Calculated properties

According to optB88-vdW//rev-vdW-DF2, the reaction of adsorbed Ti(CH₃)Cl₃ with adsorbed H to form adsorbed Ti(CH₃)Cl₂ and adsorbed HCl on the Al-terminated (110) facet of Al₃Ti (remark: this method puts whole depositions too far uphill) has a ΔEr (each adsorbed species calculated separately) of 1.75 eV.

According to RPBE//rev-vdW-DF2, N₂* dissociation to 2 N* on NH/Rh(211) at a coverage of 9.4 NH/nm² (simulation cell of 1.07 nm² in the surface plane) (remark: not checked against measurements; the layer rearranges into a higher form than its reference, and a lower one may exist) has a ΔEr (each adsorbed species calculated separately) of 2.62 eV.

According to r²SCAN+rVV10//rev-vdW-DF2, the surface reaction H₂O* + I* → HI* + OH* on D0₂₃-structured ZrAl₃(110) terminated by Al (remark: not checked against measurements) has a ΔEr (each adsorbed species calculated separately) of 0.59 eV.

According to RPBE//rev-vdW-DF2, the elementary step AlClI* + * → AlCl* + I* on Ni₂Al₃(101̄1) with Al termination (remark: this method puts whole depositions too far uphill) has a ΔEr (each adsorbed species calculated separately) of -0.69 eV.

At the r²SCAN+rVV10 level, the ligand transfer F* + TiCl4 → Cl* + TiFCl3, which hands Cl to a top Ga atom (originally bonded to 3 N and 3 F) on GaN(0001) at θ(F) = 0.75 ML with respect to top-layer Ga (lateral cell area of 1.40 nm²) (remark: not checked against measurements; other bonds change too; the polar slab has an unscreened field) shows a ΔE from the most strongly bound state found to the isolated products of 2.77 eV.

At the rev-vdW-DF2//r²SCAN+rVV10 level, the reaction F* + H* → HF (ligand's removal by adsorbed hydrogen; following HF → F* + H*) on clean (110) surface of W (1.13 nm² slab cell) (remark: not checked against measurements) shows a reaction energy including product desorption of 1.89 eV, an energy of reaction to the adsorbed products (desorption not included) of 1.59 eV and an energy cost of desorbing the gaseous product from the surface of 0.30 eV.

According to HSE06-D3(BJ)//r²SCAN+rVV10, the etch step *Zn + *OH + HI(g) → *Zn-I + H2O(g) (HI turning OH into H2O) on wurtzite-phase ZnO(0001) with a bridging OH density of 5.6 nm⁻² (periodic slab with a lateral area of 1.08 nm²) (remark: not checked against measurements; the polar slab has an unscreened field) has a ΣE(isolated products) − ΣE(isolated reactants) of -1.69 eV, an energy of the separated products relative to the separated reactants for the best site found of -1.90 eV and a relative energy of the adsorbed product state (separated reactants = 0) of -2.79 eV.

According to HSE06-D3(BJ)//r²SCAN+rVV10, the etch step (*Ge)2(*SiH)Ge• + Br2(g) → (*Ge)2(*SiH)GeBr + Br(g) (the dangling bond taking Br from Br2) on dimerized Si₀.₅Ge₀.₅(100)-(2×1) with all dimer atoms singly capped by hydrogen (periodic slab with a lateral area of 1.22 nm²) (remark: not checked against measurements; one random arrangement of the alloy; other bonds change too; without the halogen atom's spin-orbit coupling) has a ΣE(isolated products) − ΣE(isolated reactants) of -1.17 eV.

According to rev-vdW-DF2//r²SCAN+rVV10, the etch step (*O)2SiF2 + ClF3(g) → (*O)SiF3 + *OClF2 (ClF3 breaking the Si-O back bond) on non-crystalline SiO₂ bearing 4.1 fluorine atoms per nm² (Si site, starting coordination 2 F (1.56, 1.58 Å) + 2 O (1.60, 1.61 Å), rupture of the 1.61 Å bond, lateral cell area 1.45 nm²) (remark: not checked against measurements; one patch of a glass that a learned potential made; one site of one small amorphous model; other bonds change too; the surface is metastable, as it has a lower form) has an energy change on forming the product from the separated reactants at the most favourable site identified of -0.49 eV.

According to rev-vdW-DF2, the decomposition of SiBrCl₂* into SiBrCl* and Cl* over the Mo/Si-terminated (110) facet of MoSi₂ in its tetragonal phase (remark: not checked against measurements) has a ΔEr (each adsorbed species calculated separately) of -0.09 eV.

At the r²SCAN+rVV10//rev-vdW-DF2 level, SiClI₂* → SiClI* + I* on Si-terminated HfSi(210) (b < c < a) (remark: not checked against measurements) shows a ΔEr (each adsorbed species calculated separately) of -0.27 eV.

At the rev-vdW-DF2 level, CH₃C(CH₃)C(CH₃)CH₃(a) → CH₃C(CH₂)C(CH₃)CH₃(a) + H(a) on RuAl(110)-Al/Ru (remark: not checked against measurements) shows a ΔEr (each adsorbed species calculated separately) of -0.57 eV.

According to r²SCAN+rVV10, the reaction InMe3 → InMe2* + Me* (dissociative adsorption) on bare Cu2O(111) (periodic cell with a 1.24 nm² cross section) (remark: not checked against measurements; the reference surface relaxed to a lower form; the surface rearranged as it relaxed) has a reaction energy relative to the separated reactants of -1.95 eV.

At the HSE06-D3(BJ)//r²SCAN+rVV10 level, the ligand transfer F* + AlCl(CH3)2 → Cl* + AlF(CH3)2, which hands Cl to a top In atom (originally bonded to 6 F; already with 2 Cl in place of as many F) on InF3(01-12) (1.17 nm² cell) (remark: not checked against measurements; the ligand ends on another atom) shows an energy change of reaction, separated reactants to products after desorption of -0.26 eV.

At the RPBE//r²SCAN+rVV10 level, the ligand transfer F* + AlCl(CH3)2 → Cl* + AlF(CH3)2, which hands Cl to a top Zn atom (originally bonded to 5 F; already with 1 Cl in place of as many F) on ZnF2(110) (1.65 nm² cell) (remark: not checked against measurements) shows an overall reaction energy for the lowest-energy surface structure found, separated reactants to separated products of -0.18 eV.

According to r²SCAN+rVV10//rev-vdW-DF2, the reaction BH3* → BH2* + H* on Mo(321) precovered with 3.6 N(CH3)2 per nm² (1.11 nm² cell) (remark: not checked against measurements; the layer rearranges into a higher form than its reference, and a lower one may exist) has a ΔEr (each adsorbed species calculated separately) of -0.68 eV.

According to RPBE//rev-vdW-DF2, the reaction SiIOCH3* → SiOCH3* + I* on Si-terminated ZrSi2(021) (axes c < a < b) (remark: not checked against measurements) has a ΔEr (each adsorbed species calculated separately) of -0.84 eV.

At the optB88-vdW//rev-vdW-DF2 level, scission of chemisorbed Mo(CH₃NCH₂) into adsorbed Mo and adsorbed CH₃NCH₂ on Si-terminated Mo₅Si₃(110) (remark: this method puts whole depositions too far uphill) shows a ΔEr (each adsorbed species calculated separately) of 0.01 eV.

At the RPBE//r²SCAN+rVV10 level, the etch step ClF3(g) → ClF2 (near the surface, with no covalent bond to it) + F (held as an anion, near the surface but with no covalent bond to it), with none of the surface's bonds parted (the first reaction of ClF3 near the Si-N back bond (to *NH) of (*N)2(*NH)SiF) on beta-Si₃N₄ (0001) surface bearing 6.0 NH₂ and 6.0 NH per nm² (lateral cell area of 1.50 nm²) (remark: not checked against measurements; the gas has taken charge in one state, which semilocal DFT tends to put too low) shows a reaction energy from the separated reactants to the product of -0.46 eV.

At the optB88-vdW//rev-vdW-DF2 level, *Co(CH₂CHCH₂)(CO)₃ + *O → *Co(CH₂CHCH₂)(CO)₂ + *CO₂ on Co(0001) (remark: this method puts whole depositions too far uphill; a ligand is bound by another atom than usual) shows a ΔEr (each adsorbed species calculated separately) of 0.67 eV.

At the r²SCAN+rVV10//rev-vdW-DF2 level, HCOOH* → HCOO* + H* on acac-precovered Ru(0001) (2.5 acac/nm²) (1.59 nm² cell, acac: acetylacetonate) (remark: not checked against measurements) shows a ΔEr (each adsorbed species calculated separately) of -1.37 eV.

According to optB88-vdW//rev-vdW-DF2, scission of surface-bound COH into surface-bound OH and a carbon adatom on the Al termination of NiAl(100) (remark: not checked against measurements) has a ΔEr (each adsorbed species calculated separately) of -2.65 eV.

According to rev-vdW-DF2, the reaction Al(acac)I* → AlI* + acac* on Al/Cu-terminated θ-CuAl2(101) (acac: acetylacetonate) (remark: this method puts whole depositions too far uphill) has a ΔEr (each adsorbed species calculated separately) of 0.69 eV.

According to rev-vdW-DF2, the reaction Si₃H₈* → SiH₃SiH₂* + SiH₃* on Si-terminated NbSi₂(101̄2) precovered with 7.8 CH₃O per nm² (simulation cell of 1.53 nm² in the surface plane) (remark: not checked against measurements; the surface itself rearranges; an adsorbed state may be short-lived; it may split as it lands; the layer rearranges into a higher form than its reference, and a lower one may exist) has a ΔEr (each adsorbed species calculated separately) of 0.93 eV.

At the r²SCAN on r²SCAN+rVV10 geometries level, the reaction Ge-Se + NH3 → Ge-NH2 + H-Se of one molecule with one Ge-Se bond in amorphous-phase GeSe₂ (site selected as typical, Ge–Se distance 2.38 Å, first shell of 4 Se for the attacked Ge and 2 Ge for the leaving Se, Ge–Se–Ge = 80°) (remark: the same calculation in r2SCAN+rVV10 missed its lab check on reaction energies; a learned potential made the glass) shows an energy of the product minus that of the free molecule plus the empty glass of 1.03 eV.

At the r²SCAN+rVV10 level, the reaction Si-O + HBr → Si-Br + H-O of one molecule with one Si-O bond in amorphous silicon oxycarbide with 9% C and no H (modelled as Si42C10O64) (mean over 3 typical bonds) (remark: this method missed its lab check on reaction energies; the glass is a bond-switching model; at some sites the attacked bond doesn't fully break) shows an energy of the product minus that of the free molecule plus the empty glass of 1.32 eV.

According to rev-vdW-DF2//r²SCAN+rVV10, the etch step (*Si)2SiBr2 + F2(g) → (*Si)SiBr2F + *SiF (F2 breaking the Si-Si back bond; once the site has reacted with 1 Br2) on Si(100)-(2×1), with one Br on each dimer atom (1.18 nm² cell) (remark: not checked against measurements; includes the strain of a crowded layer; one ligand starts as a bridge to another atom; other bonds change too) has a reaction energy from separated reactants to product of -7.68 eV.

At the r²SCAN+rVV10 level, the reaction Zn-O + H2 → Zn-H + H-O of one molecule with one Zn-O bond in amorphous-phase InGaZnO₄ (for one 1.97 Å Zn–O bond chosen for a low-energy transition state, attacked Zn bonded to 4 O, leaving O bonded to 2 Zn and 2 In at 84°, 113° and 166° to that bond) (remark: this method missed its lab check on reaction energies; a learned potential made the glass; other bonds change too; the search is unsure in glasses with a metal; reducing the cations instead may be far more favourable) shows an energy of the product minus that of the free molecule plus the empty glass of 0.20 eV.

At the RPBE//rev-vdW-DF2 level, the reaction CH* → C* + H* on Si-terminated tetragonal WSi2(112) precovered with 12.1 O per nm² (simulation cell of 1.24 nm² in the surface plane) (remark: not checked against measurements; the surface itself rearranges; the layer rearranges into a higher form than its reference, and a lower one may exist; may include a further rebuilding of the surface) shows a ΔEr (each adsorbed species calculated separately) of 0.64 eV.

At the RPBE//rev-vdW-DF2 level, CH₃NCH(a) → CH₃N(a) + CH(a), CoSi₂(110), Co/Si termination (remark: not checked against measurements) shows a ΔEr (each adsorbed species calculated separately) of -0.46 eV.

According to rev-vdW-DF2//r²SCAN+rVV10, the reaction NMe2* → NMe* + CH3* (ligand's decomposition on a metal; following HNMe2 → NMe2* + H) on clean (111) surface of Pt (1.07 nm² slab cell) (remark: not checked against measurements; its electronic state is in doubt; the initial surface has a lower form) has a reaction energy (ΔE_rxn) of -0.31 eV and a reaction energy to the product at the most stable site found of -0.71 eV.

At the r²SCAN+rVV10 level, the reaction Si-O + NH3 → Si-NH2 + H-O of one molecule with one Si-O bond in amorphous-phase La₂Si₂O₇ (for a representative 1.71 Å bond between the Si under attack (bound to 4 O) and the leaving-group O (bound to 2 Si and 1 La, at 88° and 127° to the bond)) (remark: this method missed its lab check on reaction energies; a learned potential made the glass; other bonds change too; the search is unsure in glasses with a metal; includes a lasting rearrangement of the glass) shows an energy of the product minus that of the free molecule plus the empty glass of 1.07 eV.